DFT results

[PBEsol] Cu5Mg in P-62m: elastic modulus C33 = 244.8 GPa, elastic modulus C44 = 42.02 GPa, unscreened plasma energy averaged over polarisation directions = 7.977 eV, unscreened plasma energy in the basal plane = 7.468 eV, c-axis unscreened plasma energy = 8.907 eV, ρ × λ (directional average) = 7.881 10⁻¹⁶ Ω m²
[TM] MnOsSi4 in P4/mmm: density of states within about 0.4 eV of the Fermi energy = 0.402 states/eV per atom
[PBE0-1/3] As2Mg2NaRb in P4mm: computed energy band gap = 2.52 eV
[PET-OMAD-S+D3(BJ) (machine-learned potential)] AlAs3GaIn in Imm2: average volume per atom = 23.8 A^3/atom
[mBJ] AlN2Sc in R3m: computed minimum vertical band gap = 3.992 eV
[HSE06] Cd4Mg2SSe4Te in C2/m: computed energy band gap = 0.34 eV
[PET-OMat-S (machine-learned potential)] Al2CaSi2 in P4/nmm: G_VRH = 9.59 GPa, E_Hill = 27.46 GPa, elastic modulus C11 = 69.63 GPa, elastic modulus C12 = 65.38 GPa, elastic modulus C13 = 56.48 GPa, elastic modulus C33 = 107.7 GPa
[PBEsol] AgCoIrNi in Pmm2, -1% uniaxial strain along [010]: average volume per atom = 13.1 A^3/atom
[r²SCAN] Fe in Fm-3m, at 7.5 GPa (remark: doubtful): density of states within about 0.2 eV of the Fermi energy = 1.540 states/eV per atom, mean carrier speed at the Fermi energy = 3.893 10⁵ m/s, G_VRH = 198.1 GPa, E_Hill = 499.9 GPa, elastic modulus C11 = 499.2 GPa, elastic modulus C12 = 274.1 GPa; vs experimental value: Fe (α, Im-3m) at ambient pressure: Young's modulus = 200 GPa; Fe (α, bcc, Im-3m) at ambient pressure: shear modulus = 84 GPa
[r²SCAN] InP, +0.8% uniaxial strain along [110]: lowest optical phonon frequency at Γ (imaginary shown as negative) = 293.9 1/cm, average κ_L at 300 K = 74.49 W/(m·K), κ_l,avg (300 K, no isotope scattering) = 75.26 W/(m·K); vs experimental value: unstrained InP (zincblende, F-43m): thermal conductivity = 70 W/(m K) (298 K)
[LDA] S2Se3Sn3W in P3m1: computed energy band gap = 0.00 eV
[r2SCAN+SOC] MgPt2 in P-62m: density of states within about 0.2 eV of the Fermi energy = 0.445 states/eV per atom
[DD-RSH-CAM] BaHLiSe in P4/nmm: computed energy band gap = 3.48 eV
[r2SCAN+D3(BJ)-ATM] AsBaO6SrY in F-43m (remark: doubtful): reciprocal of the direction-averaged inverse hole effective mass = 1.414 m_0
[WC] Li7O6Ta in R3, +2.4% uniaxial strain along [0001], other dimensions held: computed minimum vertical band gap = 4.553 eV
[r2SCAN+D3(BJ)] Se7TeW3Zr in P3m1: density of states within about 0.4 eV of the Fermi energy = 0.165 states/eV per atom
[PBEsol] AuPbBi in F-43m, on the lattice of AuSnBi (remark: without LO-TO splitting): ω_max(Γ) = 98 1/cm
[HSE06] Al4GaIn3 in P4/mmm (remark: doubtful: it includes the strain energy of another functional's geometry): E_form = 0.16 eV atom⁻¹
[HSE06] La3YO in Pm-3m, at 2 GPa: lowest optical phonon frequency at Γ (imaginary shown as negative) = 93.93 1/cm
[HSE06] Ga4La in I4/mmm: lowest optical phonon frequency at Γ (imaginary shown as negative) = 64.75 1/cm
[PET-MAD-S 1.6 (machine-learned potential)] RbPbSbCl6 in P312: average volume per atom = 35.7 A^3/atom
[r²SCAN] Ag2Ba2OS3 in Fmmm: density of states within about 0.4 eV of the Fermi energy = 0.326 states/eV per atom, maximum zone-centre phonon frequency ω_max of the modelled cell = 372.8 1/cm
[PBEsol] CHfN2Zr3 in Imm2: E_form = -1.40 eV atom⁻¹
[HSE06] full-Heusler HfPd2Sn: average volume per atom = 17.6 A^3/atom
[PBEsol] Ba3GeO2S3 in Cmm2 (remark: doubtful: the cell and its end members may not have kept one structure): mixing energy relative to Ba3GeO5 and Ba3GeS5 in the P-43m structure = 8.846 meV atom⁻¹
[LAK] Cu3Au-type GeMn3, +2.4% uniaxial strain along [001], other dimensions held: magnetic moment = 2.98 μB/atom; vs experimental value: unstrained GeMn3 (D0_22, I4/mmm): saturation moment per atom = 0.23 μB (298 K, composition Mn3.4Ge)
[LDA] GaNaSTe in P-3m1, on the lattice of InGaSTe: computed energy band gap = 0.00 eV
[MS-PBEl] CdCuZr in P-6m2: E_form = -0.11 eV atom⁻¹
[LDA+U] AuNiO2 in R-3m: density of states within about 0.2 eV of the Fermi energy = 0.498 states/eV per atom, mean carrier speed at the Fermi energy = 3.634 10⁵ m/s, spin polarization near the Fermi level = 35.27 %, maximum site-projected spin moment = 1.476 μ_B
[rev-vdW-DF2] Sb4Se4TeS in P2/m, -1.5% biaxial strain in the (001) plane: average volume per atom = 27.8 A^3/atom
[HSE06] O7P2Sr2 in C2/m: computed minimum vertical band gap = 7.021 eV
[optB88-vdW] Mg3ZrIr4 in Im-3m: E_form = -0.64 eV atom⁻¹